Simulation summary

monoclinic Ru<sub>3</sub>O<sub>4</sub> (space group P2/m, #10); r²SCAN; magnetic moment: 0.01 μB per atom
orthorhombic TiWN<sub>2</sub> (space group Imm2, #44); r²SCAN; volume: 9.8 Å³ per atom